Calculations on AgIn2AsSe2 (I-4m2) with HSE06 with spin-orbit coupling where it matters, at 300 K yield a m*_DOS,h (HSE06) of 0.44 m0.

With HSE06 with spin-orbit coupling where it matters, at 300 K, we obtain for chalcopyrite BeGeAs2 (carriers: holes) a m*_DOS,h (HSE06) of 0.41 m0.

Calculations on GaAl2N3 (Cm) with HSE06 yield a m*_DOS,h (HSE06) of 2.63 m0, a hole Fermi surface complexity factor (HSE06) of 1.7, a HSE06 hole effective mass along the lightest direction of 1.31 m0, a HSE06-calculated hole mass mh along the highest-mass direction of 3.05 m0, a min[E_VB1(k) − E_VB2(k)] for the top two valence bands near the VBM (HSE06) of 0.01 eV and an assured valence-band Fermi surface complexity factor Nv*K* from HSE06 of 1.7.

Calculations on chalcopyrite MgSiP2 with HSE06 with spin-orbit coupling where it matters, at 300 K yield a m*_DOS,h (HSE06) of 0.46 m0.